Calculated properties

hybrid DFT (HSE06) predicts that a defect pair of barium substituting for hafnium and tungsten substituting for hafnium (BaHf–WHf) in m-HfO2 (charge +1, spin 1/2, about C1 symmetry, nucleus: O with 1 O at 2.03 Å and 4 Hf at 2.15 to 2.79 Å, with the most spin) (remark: a lower, rearranged state exists) has an isotropic hyperfine parameter a for ¹⁷O of -80.2 MHz, a ¹⁷O dipolar hyperfine coupling T (A∥ = a_iso + 2T) of -90.0 MHz, an electric quadrupole interaction constant eQV_zz/h of O-17 of -7.56 MHz, a ηQ of 0.11, a Voronoi atomic spin population ρ of 0.545 electrons and a s-orbital spin population in the atom's PAW sphere of 0.013 electrons.
PBEsol on HSE06 geometries gives La on Zr's site next to W on Hf's site in HfZrO4 in Pc (polar orthorhombic phase, Hf and Zr in alternate (001) planes, charge -2, spin 3/2, about C1 symmetry, nucleus: O with 1 Hf at 2.05 Å, 1 W at 2.11 Å, 1 Zr at 2.18 Å and 1 La at 2.83 Å, 2.11 Å from the atom with the most spin) an isotropic hyperfine parameter a for ¹⁷O of -1.02 MHz, a ¹⁷O dipolar hyperfine coupling T (A∥ = a_iso + 2T) of 1.87 MHz and a Voronoi atomic spin population ρ of 0.119 electrons.
hybrid DFT (HSE06) gives Al on Ge's site next to a vacancy of O in alpha-quartz GeO2 in P3121 (charge 0, spin 1/2, about C1 symmetry, nucleus: O with 2 Ge at 1.74 to 1.76 Å, 1.76 Å from the atom with the most spin) an isotropic hyperfine parameter a for ¹⁷O of -79.7 MHz, a ¹⁷O dipolar hyperfine coupling T (A∥ = a_iso + 2T) of -12.2 MHz, an electric quadrupole interaction constant eQV_zz/h of O-17 of -7.79 MHz, a ηQ of 0.43, a Voronoi atomic spin population ρ of 0.075 electrons and a s-orbital spin population in the atom's PAW sphere of 0.009 electrons.
DD-PBE0 on HSE06 geometries predicts that gallium substituting for zirconium (GaZr) in m-ZrO2 (charge +2, spin 3/2, about C1 symmetry, nucleus: O with 3 Zr at 2.06 to 2.14 Å, 4.72 Å from the atom with the most spin) (remark: a lower, rearranged state exists) has an isotropic hyperfine parameter a for ¹⁷O of -2.83 MHz, a ¹⁷O dipolar hyperfine coupling T (A∥ = a_iso + 2T) of -3.92 MHz, an electric quadrupole interaction constant eQV_zz/h of O-17 of -0.64 MHz and a Voronoi atomic spin population ρ of 0.069 electrons.
r2SCAN on HSE06 geometries predicts that a defect pair of carbon substituting for oxygen and zinc substituting for aluminum (CO–ZnAl) in α-Al2O3 in R-3c (charge 0, spin 1/2, about C1 symmetry, nucleus: O with 3 Al at 1.82 to 2.03 Å and 1 Zn at 2.11 Å, 2.55 Å from the atom with the most spin) (remark: this charge is never the stable one; in a test radical the isotropic part was over 25% off the all-electron value) has an isotropic hyperfine parameter a for ¹⁷O of -38.5 MHz and a ¹⁷O dipolar hyperfine coupling T (A∥ = a_iso + 2T) of -11.8 MHz.
r2SCAN on HSE06 geometries predicts that a defect pair of calcium substituting for gallium and chlorine substituting for oxygen (CaGa–ClO) in monoclinic Ga2O3 (charge +1, spin 1/2, on the O site with 3 Ga at a mean 1.91 Å and the Ga site with 6 O at a mean 2.00 Å, about C1 symmetry, nucleus: O with 3 Ga at 1.83 to 1.95 Å, 2.97 Å from the atom with the most spin) (remark: in a test radical the isotropic part was over 25% off the all-electron value) has an isotropic hyperfine parameter a for ¹⁷O of -8.22 MHz and a ¹⁷O dipolar hyperfine coupling T (A∥ = a_iso + 2T) of -8.39 MHz.
DD-PBE0 on HSE06 geometries gives a defect pair of boron substituting for silicon and phosphorus substituting for silicon (BSi–PSi) in zircon-type HfSiO4 (charge +1, spin 1/2, about Cs symmetry, nucleus: O with 1 B at 1.46 Å and 2 Hf at 2.15 to 2.20 Å, 2.5 Å from the atom with the most spin, mean of 2 alike) an isotropic hyperfine parameter a for ¹⁷O of -4.25 MHz, a ¹⁷O dipolar hyperfine coupling T (A∥ = a_iso + 2T) of -7.10 MHz, an electric quadrupole interaction constant eQV_zz/h of O-17 of -4.03 MHz and a Voronoi atomic spin population ρ of 0.038 electrons.
r2SCAN on HSE06 geometries gives a defect pair of magnesium substituting for silicon and interstitial lithium (Mg(Si)–Li(i)) in α-quartz SiO2 (charge 0, spin 1/2, about C1 symmetry, nucleus: O with 2 Si at 1.59 to 1.63 Å, 2.53 Å from the atom with the most spin) (remark: in a test radical the isotropic part was over 25% off the all-electron value) an isotropic hyperfine parameter a for ¹⁷O of -3.78 MHz and a ¹⁷O dipolar hyperfine coupling T (A∥ = a_iso + 2T) of -9.58 MHz.